First-principles data

1. MnMo2O4 [Ima2, #46]: hybrid DFT (HSE06) computed direct gap E_g^dir 2.79 eV, mass per unit volume 6.56 g cm⁻³, E_compound − E_competing phases 67 meV/atom
2. Zn2SiO4-III [Pnma, #62]: DFT (PBEsol) formation energy from the elements -2.08 eV/atom [experiment: Zn2SiO4 (willemite, R-3): formation enthalpy -1644 kJ/mol (298 K)]
3. Ti4Fe3Pd4Sn4(100) surface [P-43m, #215]: DFT (r2SCAN) WF 4.05 eV
4. Co5Pd3 [Pmmm]: DFT (r2SCAN) volume 12.5 A^3/atom
5. Li2Ba2Se3 [Pbam, #55], spin polarization neglected: DFT (r2SCAN) formation energy from the elements -1.91 eV/atom
6. V3Tc3MnRu [R-3m, #166]: r2SCAN+rVV10 magnetic moment per atom 0.39 Bohr magnetons per atom
7. Ca2Ag2O3 [Pmm2, #25], spin polarization neglected: DFT (r2SCAN) volume 14.9 A^3/atom
8. CuAuSe [I41/a, #88]: r2SCAN+rVV10 computed direct gap E_g^dir 0.37 eV
9. cubic CoSe2: r2SCAN+rVV10 formation energy from the elements -0.36 eV/atom [experiment: formation enthalpy -92.5 kJ/mol (298.15 K, from cell measurements at 343 to 431 K, electrochemical cell)]
10. MnFeIn2O6 [R3m, #160]: LDA+U spin-spiral wave vector magnitude q from the generalized Bloch theorem 369 ° per nm
11. SrLa3SbSe4 [P-1, #2]: DFT (r2SCAN) magnetic moment per atom 0.00 Bohr magnetons per atom
12. Ti4Mn2InSn [P-4m2, #115]: DFT (r2SCAN) G 42 GPa, Young's modulus of elasticity 109 GPa
13. Sr2Zn2SiN4 [Pc]: DFT (r2SCAN) mass per unit volume 5.07 g cm⁻³, E_compound − E_competing phases 152 meV/atom, cohesive energy 4.08 eV/atom
14. CrTh4O8 [P-4]: DFT (r2SCAN) magnetic moment per atom 0.00 Bohr magnetons per atom
15. PdBe [P213, #198]: DFT (r2SCAN) computed energy gap 0.00 eV
16. Zr3O2 [Amm2]: DFT (r2SCAN) mass per unit volume 6.70 g cm⁻³, E_compound − E_competing phases 31 meV/atom, cohesive energy 6.87 eV/atom, total DOS at the Fermi energy 0.17 per eV per atom
17. BaCoO2 [I-42d, #122]: DFT (r2SCAN) formation energy from the elements -1.93 eV/atom
18. AcCoO3 [Pm-3m]: r2SCAN+U volume 12.1 A^3/atom
19. Zr6MnRu3Ga2O2 [Imm2, #44]: DFT (r2SCAN) computed energy gap 0.00 eV
20. NbS3-HP [P21/m, #11]: r2SCAN+rVV10 formation energy from the elements -0.93 eV/atom
21. GdSc3O6 [R-3m]: DFT (r2SCAN) mass per unit volume 5.23 g cm⁻³, E_compound − E_competing phases 239 meV/atom, cohesive energy 6.90 eV/atom
22. BaZn2O3 [Immm, #71], spin polarization neglected: DFT (r2SCAN) computed energy gap 2.11 eV
23. ZrTaCo2 [Cmcm, #63]: DFT (PBEsol) (remark: the magnetic order is undecided) largest site-resolved magnetic moment 0.54 μB, volume magnetization μ_0M 0.00 T, abs(P(E_F)) 0.00 %, energy gain of the FM state over the most stable alternative spin configuration -4 meV per magnetic atom
24. SrZnTe2 [P21/m, #11]: DFT (r2SCAN) mass per unit volume 5.06 g cm⁻³, E_compound − E_competing phases 56 meV/atom, cohesive energy 3.20 eV/atom
25. Nb12CrMn3 [Fm-3, #202]: DFT (r2SCAN) mass per unit volume 8.02 g cm⁻³, E_compound − E_competing phases 23 meV/atom, cohesive energy 5.64 eV/atom, total DOS at the Fermi energy 0.65 per eV per atom
26. Hf2TiN4 [R-3m, #166]: DFT (r2SCAN) mass per unit volume 9.59 g cm⁻³, E_compound − E_competing phases 233 meV/atom, cohesive energy 6.81 eV/atom
27. CdBr2Cl3 [P-1]: r2SCAN+rVV10 bulk modulus 15 GPa
28. HfP2Se6 [P42/m, #84]: r2SCAN+rVV10 formation energy from the elements -0.54 eV/atom
29. Cs2AgSbCl6 double perovskite [Fm-3m]: HSEsol formation energy from the elements -1.41 eV/atom
30. LiMn2FeTe4 [I-42m, #121]: r2SCAN+rVV10 volume 29.6 A^3/atom
31. NaInSe2 [R-3m, #166]: r2SCAN+rVV10 mass per unit volume 5.19 g cm⁻³, E_compound − E_competing phases -63 meV/atom, cohesive energy 3.31 eV/atom
32. YFeGe [Cmcm, #63]: DFT (r2SCAN) formation energy from the elements -0.44 eV/atom